Within r2SCAN+rVV10, C10H4AgN2S8 (space group #58) is found to have an electronic DOS at the Fermi energy of 0.071 per eV per atom.